Hf2MoSi2 (P4/mbm), (111) surface | DFT-r2SCAN | electron work function: 4.29 eV
NbSn (P213) | DFT-r2SCAN | B0: 141 GPa
ferroelectric LiTaO3 (R3c), Rh on Ta's site | the study of a defect (r²SCAN, against HSE06's band edges) | formation energy of the defect with the Fermi level at mid-gap, under growth conditions that favour it: 1.16 eV
Sb2PSe2 (C2/m) | DFT-HSE06 | computed smallest valence-to-conduction band separation at the same k-point: 0.55 eV